Simulation summary

PET-OMat-S (machine-learned potential) gives the La-Zn-In compound La2Zn5In3 (P-4m2, No. 115) an elastic constant C44 of 19.44 GPa, a Poisson's ratio (Hill average) of 0.330, a longitudinal speed of sound in a polycrystal of 3.584 km/s, a transverse speed of sound in a polycrystal of 1.806 km/s and an elastic Debye temperature of 212.8 K.
HSE06 hybrid DFT predicts that the Ti-Cu-Cd compound TiCu4Cd (F-43m, No. 216) has a density of states within about 0.2 eV of the Fermi level of 0.216 states/eV per atom, a shear modulus (Hill average) of 56.70 GPa, a Young's modulus (Hill average) of 147.7 GPa, an elastic constant C11 of 190.6 GPa, an elastic constant C12 of 91.93 GPa and an elastic constant C44 of 62.21 GPa.